DFT results

Q: What does r2SCAN+rVV10 give for C15H23AlSi (space group P-1, #2)?
A: The Vzz at the Al nucleus is -5.98 ×10²¹ V/m², the electric field gradient asymmetry η at the aluminum nucleus is 0.63, the absolute value of eQV_zz/h at the aluminum nucleus is 21.2 MHz, the max. NQR freq. (Al) is 5.96 MHz, the Vzz at the Si nucleus is -0.50 ×10²¹ V/m² and the electric field gradient asymmetry η at the silicon nucleus is 0.43.

Task: estimate the r2SCAN+rVV10 result for Rb4Ac3NpTe8 (space group R-3m, #166).
Answer: Vzz at the Ac nucleus 6.01 ×10²¹ V/m² and electric field gradient asymmetry η at the actinium nucleus 0.35